HSE06-D3(BJ) on r²SCAN+rVV10 geometries run on bilayer of MoSiGeN4 (N-Si-N-Mo-N-Ge-N from the bottom) on WSi2N4 in AbBcBbA AcCbCcA stacking, registry given bottom first, anions in caps, strained to a shared lattice constant a (remark: not checked against measurements) finished: electrostatic potential jump from the vacuum below to the vacuum above = -582.3 mV
optB86b-vdW run on bilayer of GaSe-type Ga2SSe (Se-Ga-Ga-S from the bottom) on GaSe in AbbA BaaB stacking, registry given bottom first, anions in caps, strained to a shared lattice constant a (remark: not checked against measurements) finished: electrostatic potential jump from the vacuum below to the vacuum above = -264.2 mV, interlayer shear frequency ω_S in the rigid-layer model = 13.1 1/cm, rigid-layer breathing mode frequency = 26.6 1/cm
HSE06-D3(BJ) on r²SCAN+rVV10 geometries run on bilayer of GaSe-type Ga2SSe (S-Ga-Ga-Se from the bottom) in AbbA CaaC stacking, anion positions in capital letters, lowest atomic plane first (remark: not checked against measurements) finished: electrostatic potential jump from the vacuum below to the vacuum above = 430.1 mV
rev-vdW-DF2 run on bilayer of GaSe-type GaInTe2 (Te-Ga-In-Te from the bottom) in AbbA BaaB stacking, anion positions in capital letters, lowest atomic plane first (remark: not checked against measurements) finished: electrostatic potential jump from the vacuum below to the vacuum above = -168.2 mV, interlayer shear frequency ω_S in the rigid-layer model = 11.4 1/cm, rigid-layer breathing mode frequency = 21.4 1/cm
optB86b-vdW run on bilayer of H-MoSeTe (Se-Mo-Te from the bottom) in AbA BcB stacking, anion positions in capital letters, lowest atomic plane first (remark: not checked against measurements) finished: electrostatic potential jump from the vacuum below to the vacuum above = 1219.9 mV, interlayer shear frequency ω_S in the rigid-layer model = 17.6 1/cm, rigid-layer breathing mode frequency = 27.1 1/cm
HSE06-D3(BJ) on r²SCAN+rVV10 geometries run on a bilayer of PtSSe (S-Pt-Se from the bottom) on GaS in AbbA CaB stacking, sites lettered from the bottom, anions in capitals, strained to a common lattice (remark: not checked against measurements) finished: electrostatic potential jump from the vacuum below to the vacuum above = 699.9 mV
rev-vdW-DF2 run on PtSSe on PtS2 with the Se plane at the interface (Se-Pt-S upward), AbC CbA stacking, registry given bottom first, anions in caps, strained to a shared lattice constant a (remark: not checked against measurements) finished: electrostatic potential jump from the vacuum below to the vacuum above = -612.6 mV
optB86b-vdW run on AbbA BcA stacking configuration of the parallel MgBr2-on-GaSe bilayer, registry given bottom first, anions in caps, strained to a shared lattice constant a (remark: not checked against measurements) finished: electrostatic potential jump from the vacuum below to the vacuum above = 110.3 mV, interlayer shear frequency ω_S in the rigid-layer model = 13.6 1/cm, rigid-layer breathing mode frequency = 28.4 1/cm